centrosymmetric orthorhombic (Pbcn) HfO2 with Ti dopants on 6.25% of the metal sites, polar-phase (111) in-plane lattice, ε∥ = +2%, this phase in its lowest-energy epitaxial orientation, single quasirandom Hf30Ti2O64 supercell
functional: r2SCAN+rVV10
mean Bader net atomic charge on titanium: 2.38 e
mean Bader net atomic charge on hafnium: 2.74 e
mean Bader net atomic charge on oxygen: -1.36 e